{"formula": "aqueous-phase conversion of [Te(HPO4)(OH)5]⁻ to [Te(PO4)(OH)5]²⁻ with release of H⁺", "case": "ligand, in any protonation state: phosphate", "xc": "r2SCAN-D4/SMD//B3LYP-D4 with 12 explicit outer waters", "remark": "the same calculation in ωB97M-V/SMD missed its lab check; the method's mean absolute error on like measurements is 2.6 log units", "pKa (25 °C)": 1.1}
{"formula": "alpha-cristobalite SiO2 (101) surface carrying 4.9 × 10¹⁴ single silanols/cm²", "case": "band of the O-H stretch of weakly hydrogen-bonded OH bonded to Si (the lower in wavenumber of 2 such; one mode per cell) at the reacting site after the step O-Ru(C5H5)* + H2O + H2O → O-Ru(OH)* + CpH + H2O (earlier: RuCp2 binds at O-H and loses Cp as CpH), simulation cell of 1.6 nm²", "xc": "r2SCAN+rVV10", "remark": "not checked against measurements; the product may have lower forms", "IR intensity per cell with the field normal to the surface [km/mol]": 0.7}